formula & functional & remark & result \\
\hline
amorphous Ge25P6Se69 & r2SCAN with HSE06's shift & a learned potential made the glass; this method failed a lab check: Tauc gap, between like materials & theoretical optical gap E_opt from Tauc extrapolation 1.680 eV \\
melt-quenched amorphous Si₂₇.₇B₅.₉Zr₃.₃O₄₇.₃N₁₅.₈ & r2SCAN with HSE06's shift & a learned potential made the glass & theoretical optical gap E_opt from Tauc extrapolation 4.587 eV; refractive index at 633 nm 1.664 \\
melt-quenched amorphous Zr₂₃.₇Al₆.₂Ti₄.₅O₆₅.₆ & r2SCAN with HSE06's shift & a learned potential made the glass & theoretical optical gap E_opt from Tauc extrapolation 4.449 eV; refractive index at 633 nm 2.150 \\
amorphous Si55Sr24Na21 oxide & r2SCAN with HSE06's shift & a learned potential made the glass & theoretical optical gap E_opt from Tauc extrapolation 5.834 eV; refractive index at 633 nm 1.562 \\